{"formula": "HfTiS2Se2", "sg": "P3m1, trigonal", "case": "constrained to the HfZrS2Se2 lattice", "xc": "PBE+D3(BJ)", "average nearest-neighbor distance [Å]": 2.550, "average nearest-neighbor distance at the 6-coordinate Ti site [Å]": 2.538}
{"formula": "VReS4", "sg": "P-6m2, hexagonal", "case": "constrained to the MoReS4 lattice", "xc": "rev-vdW-DF2", "average nearest-neighbor distance [Å]": 2.377, "average nearest-neighbor distance at the 6-coordinate V site [Å]": 2.352}
{"formula": "ScGe2SbTe5", "sg": "P3m1, trigonal", "case": "[11-20]–[0001] shear strain: +0.75%", "xc": "rev-vdW-DF2", "average nearest-neighbor distance [Å]": 2.929, "shortest center-to-vertex distance in the Ge coordination polyhedron [Å]": 2.906, "longest center-to-vertex distance in the Ge coordination polyhedron [Å]": 3.109}
{"formula": "SrTi2B2O7", "sg": "R32, rhombohedral", "case": "+3% axial strain along [11-20] at fixed cross-section", "xc": "PBEsol", "average nearest-neighbor distance [Å]": 1.592, "shortest center-to-vertex distance in the Ti coordination polyhedron [Å]": 1.820, "longest center-to-vertex distance in the Ti coordination polyhedron [Å]": 1.963}
{"formula": "TlCl", "sg": "Fm-3m, cubic", "case": "+2.25% axial strain along [001] at fixed cross-section", "xc": "PBE", "average nearest-neighbor distance [Å]": 3.261, "shortest center-to-vertex distance in the Tl coordination polyhedron [Å]": 3.261, "longest center-to-vertex distance in the Tl coordination polyhedron [Å]": 3.334}
{"formula": "Sn5Ge5Si6", "sg": "Cm, monoclinic", "case": "ε_biax = +2.25% in the (001) plane, all other strains zero", "xc": "PBEsol", "average nearest-neighbor distance [Å]": 2.513, "shortest center-to-vertex distance in the Sn coordination polyhedron [Å]": 2.589, "longest center-to-vertex distance in the Sn coordination polyhedron [Å]": 2.792}
{"formula": "In3GaSe3S", "case": "2D sheet, in-plane strain: -1.5%, biaxial", "xc": "r2SCAN", "average nearest-neighbor distance [Å]": 2.527, "thickness excluding van der Waals radii [Å]": 5.418, "shortest center-to-vertex distance in the In coordination polyhedron [Å]": 2.555, "longest center-to-vertex distance in the In coordination polyhedron [Å]": 2.771}
{"formula": "Ru4PdNi3Si4", "sg": "Pm, monoclinic", "case": "+1% axial strain along [010] at fixed cross-section", "xc": "r2SCAN", "average nearest-neighbor distance [Å]": 2.366, "shortest center-to-vertex distance in the Ru coordination polyhedron [Å]": 2.323, "longest center-to-vertex distance in the Ru coordination polyhedron [Å]": 2.942}
{"formula": "PbSe", "case": "2D sheet", "xc": "PBE", "average nearest-neighbor distance [Å]": 2.816, "thickness excluding van der Waals radii [Å]": 1.550, "length of lattice vector a [Å]": 4.071, "average nearest-neighbor distance at the 3-coordinate Pb site [Å]": 2.816}
{"formula": "ZrSeTe", "case": "2D sheet", "xc": "PBE", "average nearest-neighbor distance [Å]": 2.786, "thickness excluding van der Waals radii [Å]": 3.536, "length of lattice vector a [Å]": 3.815, "average nearest-neighbor distance at the 6-coordinate Zr site [Å]": 2.829}
{"formula": "Y2GaN3", "sg": "I4/mmm, tetragonal", "case": "constrained to the Y2InN3 lattice", "xc": "PBEsol", "average nearest-neighbor distance [Å]": 2.242, "average nearest-neighbor distance at the 6-coordinate Ga site [Å]": 2.353}
{"formula": "FeLa2BiO6", "sg": "R-3", "case": "+1.6% uniaxial strain along [1-100], other dimensions held", "xc": "r2SCAN", "average nearest-neighbor distance [Å]": 2.143, "shortest center-to-vertex distance in the O coordination polyhedron [Å]": 2.040, "longest center-to-vertex distance in the O coordination polyhedron [Å]": 2.055}
{"formula": "AuGaAl", "sg": "F-43m, cubic", "case": "constrained to the CuGaAl lattice", "xc": "PBEsol", "average nearest-neighbor distance [Å]": 2.481, "average nearest-neighbor distance at the 8-coordinate Au site [Å]": 2.481}
{"formula": "GaVC2", "sg": "Cm, monoclinic", "case": "ε_biax = +4.5% in the (001) plane, all other strains zero", "xc": "PBEsol", "average nearest-neighbor distance [Å]": 1.941, "shortest center-to-vertex distance in the Ga coordination polyhedron [Å]": 2.052, "longest center-to-vertex distance in the Ga coordination polyhedron [Å]": 2.165}
{"formula": "Fe5CoPtNi", "sg": "P4/mmm, tetragonal", "case": "+1.6% axial strain along [010] at fixed cross-section", "xc": "PBEsol", "average nearest-neighbor distance [Å]": 2.490, "shortest center-to-vertex distance in the Pt coordination polyhedron [Å]": 2.563, "longest center-to-vertex distance in the Pt coordination polyhedron [Å]": 2.658}
{"formula": "TaNb", "sg": "Cmmm", "case": "on the lattice of TaW", "xc": "PBE", "average nearest-neighbor distance [Å]": 2.789, "average nearest-neighbor distance at the 8-coordinate Nb site [Å]": 2.807}
{"formula": "RuNi2Al", "sg": "Fm-3m, cubic", "case": "constrained to the MnNi2Al lattice", "xc": "PBEsol", "average nearest-neighbor distance [Å]": 2.473, "average nearest-neighbor distance at the 8-coordinate Ru site [Å]": 2.473}
{"formula": "Sc2AsPO8", "sg": "I-4m2, tetragonal", "case": "+3% axial strain along [100] at fixed cross-section", "xc": "PBE", "average nearest-neighbor distance [Å]": 1.736, "shortest center-to-vertex distance in the P coordination polyhedron [Å]": 1.561, "longest center-to-vertex distance in the P coordination polyhedron [Å]": 1.566}
{"formula": "Ga3AlN3As", "sg": "P3m1, trigonal", "case": "constrained to the In3AlN3As lattice", "xc": "PBEsol", "average nearest-neighbor distance [Å]": 2.076, "average distance from the Ga site to its first coordination shell [Å]": 2.051}
{"formula": "VTe2", "case": "2D sheet, uniaxial strain of +2.25% in the sheet plane, transverse to the shortest primitive vector, no Poisson relaxation", "xc": "PBE", "average nearest-neighbor distance [Å]": 2.710, "thickness excluding van der Waals radii [Å]": 3.433, "shortest center-to-vertex distance in the Te coordination polyhedron [Å]": 2.710, "longest center-to-vertex distance in the Te coordination polyhedron [Å]": 2.727}
{"formula": "LiAlBr4", "case": "2D sheet, constrained to the LiAlCl4 lattice", "xc": "PBE", "average nearest-neighbor distance [Å]": 2.501, "thickness excluding van der Waals radii [Å]": 3.034, "average nearest-neighbor distance at the 3-coordinate Br site [Å]": 2.551}
{"formula": "TiTaC2", "sg": "R-3m, rhombohedral", "case": "[11-20]–[0001] shear strain: +5.4%", "xc": "PBEsol", "average nearest-neighbor distance [Å]": 2.129, "shortest center-to-vertex distance in the Ti coordination polyhedron [Å]": 2.118, "longest center-to-vertex distance in the Ti coordination polyhedron [Å]": 2.231}
{"formula": "Ag3Cu3Sn2", "sg": "Pmm2", "case": "+1.5% shear strain between [010] and [001]", "xc": "PBE", "average nearest-neighbor distance [Å]": 2.794, "shortest center-to-vertex distance in the Sn coordination polyhedron [Å]": 2.811, "longest center-to-vertex distance in the Sn coordination polyhedron [Å]": 3.066}
{"formula": "beta-SnSe", "sg": "Cmcm", "case": "+1.6% biaxial strain in the (010) plane, other dimensions held", "xc": "rev-vdW-DF2", "average nearest-neighbor distance [Å]": 2.731, "shortest center-to-vertex distance in the Sn coordination polyhedron [Å]": 2.731, "longest center-to-vertex distance in the Sn coordination polyhedron [Å]": 3.070}